Computed values

According to r2SCAN molecular dynamics, the recoil ejection of WO from the surface of W(110), with half a layer of O in threefold hollows (2×1) (kick along the outward normal to the group WO as a whole with ligands that it shared with its neighbours, which has 10 W-W and 2 O-W bonds to the surface and whose W lies 1.20 Å below the highest atom, 1.13 nm² cell at 0 K, one trajectory after a recoil of 10.74 eV) has an angle of its flight from the normal (as the W comes clear) of 28 degrees, a kinetic energy of its lateral motion (as the W comes clear) of 0.11 eV, a kinetic energy of the slab (as the W comes clear) of 0.47 eV and a largest displacement in the slab (as the W comes clear) of 0.39 Å.
According to r2SCAN molecular dynamics, the recoil ejection of AlF from the surface of reconstructed variant of F-bearing amorphous Al$_2$O$_3$ (Al at z$_{top}$ − 2.99 Å (z$_{top}$ = highest atom), AlF kicked as one unit along the outward normal with its shared ligands, bonded to the surface via 4 Al-O, 1 Al-F and 1 F-Al, A = 1.11 nm², T = 0 K, 21.05 eV recoil, single trajectory) (remark: a learned potential made the glass) has an angle of its flight from the normal (as the AlF2 comes clear) of 36 degrees, a kinetic energy of its lateral motion (as the AlF2 comes clear) of 1.31 eV, a kinetic energy of its rotation and vibration (as the AlF2 comes clear) of 1.36 eV, a kinetic energy of the slab (as the AlF2 comes clear) of 2.66 eV and a largest displacement in the slab (as the AlF2 comes clear) of 0.88 Å.
At the r2SCAN molecular dynamics level, the recoil ejection of SiF from the surface of reconstructed amorphous Si$_3$N$_4$ with NH$_2$ and NH, plus 0.9 HF per nm² (17.08 eV center-of-mass recoil of SiF along the outward normal, with its Si atom 2.60 Å below the highest atom and 3 Si-N bonds to the substrate, cell area 1.16 nm², T = 0 K, one trajectory) (remark: a learned potential made the glass) shows an angle of its flight from the normal (as the fragment of 1 Si, 1 F, 2 N and 2 H comes clear) of 38 degrees, a kinetic energy of its lateral motion (as the fragment of 1 Si, 1 F, 2 N and 2 H comes clear) of 0.92 eV, a kinetic energy of its rotation and vibration (as the fragment of 1 Si, 1 F, 2 N and 2 H comes clear) of 1.34 eV, a kinetic energy of the slab (as the fragment of 1 Si, 1 F, 2 N and 2 H comes clear) of 1.42 eV and a largest displacement in the slab (as the fragment of 1 Si, 1 F, 2 N and 2 H comes clear) of 1.26 Å.